{"formula": "LaAlO3 (amorphous)", "case": "reaction La-O + H2 → La-H + H-O of one molecule with one La-O bond, minimum encountered when sampling such bonds", "xc": "PBE0-D3(BJ) on r²SCAN+rVV10 geometries", "remark": "barely checked against measurements; a learned potential made the glass; probably about 0.2 eV too low, to judge by coupled cluster on molecules; the search is unsure in glasses with a metal; the attacked bond doesn't fully break", "transition-state energy (relative to the free gas and the empty glass) [eV]": 0.22}
{"formula": "TiO2 (amorphous)", "case": "reaction Ti-O + CH3OH → Ti-OCH3 + H-O of one molecule with one Ti-O bond, single reaction site picked for a low TS: breaking bond 2.08 Å, first shell of attacked Ti 5 O, first shell of leaving O 2 Ti, angle at leaving atom 143°", "xc": "PBE0-D3(BJ) on r²SCAN+rVV10 geometries", "remark": "barely checked against measurements; a learned potential made the glass; other bonds change too; probably about 0.2 eV too low, to judge by coupled cluster on molecules; the search is unsure in glasses with a metal; the attacked bond doesn't fully break", "transition-state energy (relative to the free gas and the empty glass) [eV]": 0.11, "activation barrier (from the molecule's lowest state beside the bond) [eV]": 0.22}
{"formula": "Y2Si2O7 (amorphous)", "case": "reaction Si-O + HF → Si-F + H-O of one molecule with one Si-O bond, attack on Si bonded to 4 O, cleaving one typical 1.64 Å bond to O that bridges 2 Si at 134°", "xc": "PBE0-D3(BJ) on r²SCAN+rVV10 geometries", "remark": "barely checked against measurements; a learned potential made the glass; other bonds change too; probably about 0.2 eV too low, to judge by coupled cluster on molecules; the search is unsure in glasses with a metal; leaves out any barrier to the bond's final parting", "transition-state energy (relative to the free gas and the empty glass) [eV]": 1.26}
{"formula": "WO3 (amorphous)", "case": "reaction W-O + H2 → W-H + H-O of one molecule with one W-O bond, attack on W bonded to 5 O, cleaving one typical 2.02 Å bond to O that bridges 2 W at 170°", "xc": "rev-vdW-DF2 on r²SCAN+rVV10 geometries", "remark": "barely checked against measurements; a learned potential made the glass; its cells are open ones, with large voids; probably about 0.2 eV too low, to judge by coupled cluster on molecules; the search is unsure in glasses with a metal; reducing the cations instead may be far more favourable; the attacked bond doesn't fully break", "transition-state energy (relative to the free gas and the empty glass) [eV]": 1.80, "activation barrier (from the molecule's lowest state beside the bond) [eV]": 1.92}